Simulation summary

Task: estimate the G0W0@ωB97X-D3(BJ)//ωB97X-D3(BJ) result for gaseous MnCp(CO)(SMe2) (name: carbonyl(cyclopentadienyl)(dimethyl sulfide)manganese) (remark: not checked against measurements).
Answer: binding energy of occupied level 7 (counted from the highest, with levels of like energy grouped) 8.8 eV, binding energy of occupied level 8 (counted from the highest, with levels of like energy grouped) 9.5 eV, binding energy of occupied level 9 (counted from the highest, with levels of like energy grouped) 9.9 eV, binding energy of occupied level 10 (counted from the highest, with levels of like energy grouped) 10.0 eV, binding energy of occupied level 11 (counted from the highest, with levels of like energy grouped) 12.3 eV and binding energy of occupied level 12 (counted from the highest, with levels of like energy grouped) 12.4 eV

Q: What does G0W0@ωB97X-D3(BJ)//ωB97X-D3(BJ) give for gaseous Ru(O2CH)3 (name: tris(formato)ruthenium) (remark: not checked against measurements)?
A: The binding energy of occupied level 7 (counted from the highest, with levels of like energy grouped) is 12.4 eV, the binding energy of occupied level 8 (counted from the highest, with levels of like energy grouped) is 12.7 eV, the binding energy of occupied level 9 (counted from the highest, with levels of like energy grouped) is 13.2 eV, the binding energy of occupied level 10 (counted from the highest, with levels of like energy grouped) is 13.5 eV, the binding energy of occupied level 11 (counted from the highest, with levels of like energy grouped) is 15.4 eV and the binding energy of occupied level 12 (counted from the highest, with levels of like energy grouped) is 16.0 eV.